First-principles data

Task: estimate the rev-vdW-DF2 result for atomic H adsorbed on Ru(10-15) precovered with 3.0 tmm per nm² (1.35 nm² cell, tmm: trimethylenemethane) (remark: the search may have missed a lower arrangement of the layer).
Answer: net Bader charge on the adsorbate -0.26 e, work function change on adsorption 0.03 eV and highest harmonic wavenumber of the adsorbate 1130 cm-1

Q: What does rev-vdW-DF2 give for CH3CHCHC adsorbed on Rh(100)?
A: The net Bader charge on the adsorbate is -0.35 e, the work function change on adsorption (one adsorbate per 1.16 nm²) is -0.55 eV and the highest harmonic wavenumber of the adsorbate is 3017 cm-1.